| crystal | symmetry | case | theory | result |
|---|---|---|---|---|
| RhBi2 | P-1 | (110) surface, 9.7 Å film | r2SCAN | electron work function 4.1 eV |
| La2RuFeSi4 | Amm2 | Ru_Fe^{×} defect, 32-atom supercell, referenced to the pure elements | PBEsol | energy of formation -0.6 eV |